Simulation summary

HSE06 with 10% exact exchange gives chalcopyrite copper iron sulfide (share: 10) a HSE06 bandgap (10% HF exchange) of 0.57 eV. Measurements on CuFeS2 (I-42d) find a band gap of 0.53 eV (chalcopyrite, 298 K).